First-principles data

Formula	Space group	System	Method	Surface energy σ [J/m²]
NiY2F8	No. 12	(110) facet, 11.0 Å film	r2SCAN+rVV10	1.26